Computed values

Task: estimate the r2SCAN+rVV10 result for the reaction SiH2(g) + Cl* → SiH2Cl* (insertion in a surface bond) at a surface Si atom on Cl-covered Si(111) (1.15 nm² cell) (remark: a structure isn't fully relaxed; other bonds change too).
Answer: zero-point correction to the adsorption energy before reaction 0.16 eV

Q: What does r2SCAN+rVV10 give for the etch step (*Ge)2(*SiH)GeH + Cl2(g) → (*Ge)(*SiH)GeHCl + *GeCl (Cl2 breaking the Ge-Ge back bond) on Si0.5Ge0.5(100)-(2×1), with one H on each dimer atom (1.22 nm² cell) (remark: one random arrangement of the alloy)?
A: The zero-point correction to the adsorption energy before reaction is 0 eV and the zero-point correction to the reaction energy (from the separated reactants to the product) is 0.03 eV.

Q: What does r2SCAN+rVV10 give for the etch step (*O)3Si(OH) + HF(g) → (*O)3SiF + H2O(g) (HF replacing OH) on amorphous SiO2 with a free OH density of 1.4 nm⁻² (at the Si that starts bonded to O at 1.62, O at 1.64, O at 1.64 and O at 1.66 Å, whose 1.62 Å bond breaks, 1.45 nm² cell) (remark: one patch of a glass that a learned potential made; one site of one small amorphous model; the surface is metastable, as it has a lower form)?
A: The zero-point correction to the adsorption energy before reaction is 0.09 eV.